{"compound": "substitutional C on Si sites at the (110) twin boundary of MnP-type NiSi", "system": "substituting for Si 3.3 Å from the boundary plane, one solute atom per 0.68 nm²", "method": "DFT (r2SCAN)", "remark": "not checked against measurements", "solute binding energy relative to a substitutional site in bulk NiSi, negative if bound [eV]": 0.06}